PtZnSb (space group F-43m), (111) face | r2SCAN | surface energy 0.76 J/m²
chalcopyrite BeSnAs2, (211) face | r2SCAN | surface energy 0.88 J/m²
ZnGaPbSb3 (space group Imm2), (101) face | r2SCAN+rVV10 | surface energy 0.56 J/m²
Y7ScCr8Te8O48 (space group P-1), (01-11) face | r2SCAN+U (remark: may be polar) | surface energy 1.33 J/m²
Bi3SbS6 (space group P2_1/m), (10-1) face | r2SCAN+D4 | surface energy 0.31 J/m²
CaMgPt2P2 (space group P-3m1), (11-2) face | r2SCAN | surface energy 0.73 J/m²
Fe7Ni3 (space group C2/m), (201) face | r2SCAN | surface energy 2.37 J/m²
Cd2SiTe4 (space group I-42m), (101) face | r2SCAN | surface energy 0.22 J/m²
Heusler Fe2TiAl, (111) face | r2SCAN | surface energy 2.23 J/m²
SrAg8In4 (space group I4/mmm), (112) face | r2SCAN | surface energy 0.57 J/m²
Y5Ge4 (space group Cmce), (010) surface | r2SCAN | surface energy 1.25 J/m²
Tm3ZnN (space group Pnma), (010) face | r2SCAN | surface energy 1.41 J/m²